DFT results

r2SCAN run on substitutional C on an O site with added H near the amorphous Al2O3/amorphous InGa3Zn2O8 interface, z = 1.0 Å into amorphous InGa3Zn2O8, with z = 0 at interface 1 (remark: one site in one model; one charge is only metastable; the glass itself may hold the carrier; the passivant doesn't stay bonded at the defect; a nearby site is lower; a lower state of another sort isn't counted; includes a wider rearrangement of the stack; an unsure charge correction; the same calculation in HSE06 missed its lab check) finished: (+4/+3) charge transition level above the VBM of amorphous InGa3Zn2O8 = 1.89 eV
HISS run on O vacancy with 2 N in place of 2 O beside it near the interface of amorphous HfO2 on amorphous InGa3Zn2O8, z = 0.2 Å into amorphous HfO2, with z = 0 at interface 1 (remark: one site in one model; a nearby site is lower; a lower state of another sort isn't counted; includes a wider rearrangement of the stack; the same calculation in HSE06 missed its lab check) finished: (+6/+5) charge transition level above the VBM of amorphous InGa3Zn2O8 = 1.73 eV